DFT-r2SCAN predicts that the (001) surface of Be4Ni3Al5O16 (P1) (remark: may be polar) has a surface energy of 1.89 J m-2.
DFT-r2SCAN predicts that the (301) Ti₂CoPd₅ surface (I4/mmm) has a surface energy of 2.04 J m-2.
r2SCAN+rVV10 predicts that the (0001) surface of InGaGe2Te (R3m) has a surface energy of 0.24 J m-2.
DFT-r2SCAN gives the (331) surface of FrRb2As (Fm-3m) (remark: perhaps lowered by a distortion) a surface energy of 0.22 J m-2.
DFT-r2SCAN predicts that the (001) LiBC₇ surface (Pnma) has a surface energy of 0.28 J m-2.
DFT-r2SCAN gives the (110) Ti₆Sn₂O surface (I4/mmm) a surface energy of 1.53 J m-2.
DFT-r2SCAN gives the (101̄2) BaSrRuNbO₆ surface (P6₃/mmc) a surface energy of 1.38 J m-2.
DFT-r2SCAN gives the (113) Zn₂SiO₄ surface (Fddd) (remark: perhaps lowered by a distortion) a surface energy of 0.88 J m-2.
DFT-r2SCAN gives the (110) RhIrAl₂ surface (P4/mmm) a surface energy of 2.00 J m-2.
DFT-r2SCAN gives the (310) PrVO₄ surface (I4₁/amd) a surface energy of 0.74 J m-2.
DFT-r2SCAN gives the (001) MnFe₃PtB₄ surface (P4₂mc) a surface energy of 2.20 J m-2.
DFT-r2SCAN gives the (111) Cs₂LaF₅ surface (Pnma) (remark: perhaps lowered by a distortion) a surface energy of 0.26 J m-2.
r2SCAN+rVV10 predicts that the (210) SnPo surface (Fm3̄m) has a surface energy of 0.38 J m-2.
DFT-r2SCAN gives the (100) cubic Laves phase LaNi₂ surface (non-spin-polarized) a surface energy of 1.07 J m-2.
DFT-PBEsol gives the (001) W₂B surface (I4/mcm) a surface energy of 3.37 J m-2.
r2SCAN+rVV10 predicts that the (100) surface of rock-salt ScAs (Fm-3m) has a surface energy of 0.92 J m-2.
DFT-r2SCAN predicts that the (102̄) MnFeSi₂ surface (P2₁) has a surface energy of 1.91 J m-2.
DFT-r2SCAN predicts that the (011) surface of ScPtZn2 (Pmmn) has a surface energy of 1.40 J m-2.
r2SCAN+rVV10 gives the (100) Cd₃In₄Se₉ surface (C2) a surface energy of 0.59 J m-2.
r2SCAN+rVV10 gives the (100) AsTeCl surface (Pnma) a surface energy of 0.28 J m-2.
DFT-r2SCAN predicts that the (101̄2) YAlB₄ surface (P6/mmm) has a surface energy of 1.85 J m-2.
DFT-r2SCAN gives the (110) Nb₄P₃ surface (I4̄3d) a surface energy of 1.92 J m-2.
DFT-r2SCAN gives the (11-2) surface of TiNb5C4 (C2/m) a surface energy of 2.17 J m-2.
DFT-r2SCAN predicts that the (100) surface of LiIn3 (Pnma) has a surface energy of 0.34 J m-2.